clean Si(001)-2×1, band of the Ge-H stretch of GeH bonded to three Si (one mode per cell) at the reacting site after the step SiH3CH3(g) → SiH2CH3* + H* (at neighbouring atoms of two dimers in one row (bare Ge and bare Ge)), 2.4 nm² cell
functional: r2SCAN+rVV10
remark: not checked against measurements; this method's intensities are noisy on Si and Ge, and weak ones by twofold or more; the product may have lower forms
absolute IR intensity A per cell (E-field perpendicular to the surface): 19 km/mol

(101)-oriented alpha-cristobalite SiO2 with 4.9 Q3 Si-OH surface sites per nm², band of the Si-O stretch of OH bonded to Si (mixed with the motion of the slab's own bonds; bend of OH bonded to Si; one mode per cell) at the reacting site before the step O-HfCl3* + NH3 → O-HfCl2(NH2)* + HCl (earlier: HfCl4 binds at O-H and loses Cl as HCl), 1.6 nm² cell
functional: rev-vdW-DF2
remark: not checked against measurements
absolute IR intensity A per cell (E-field perpendicular to the surface): 1.2 km/mol